When Fe2Ni3Ir5 (space group C2/m) is calculated with r2SCAN, the elastic constant (C11) is 471 GPa, the elastic constant (C12) is 213 GPa, the elastic constant (C13) is 167 GPa, the elastic constant (C22) is 375 GPa, the elastic constant (C23) is 210 GPa and the elastic constant (C33) is 432 GPa.
We ran r2SCAN on LaSbF8 (space group P2_1/m) and found that its electrons per atom (filled shells, Sb 5p) is 0.8, its band centre from the valence band top (filled shells, Sb 5p) is -4.64 eV, its electrons per atom (filled shells, F 2p) is 5.5 and its band centre from the valence band top (filled shells, F 2p) is -2.04 eV.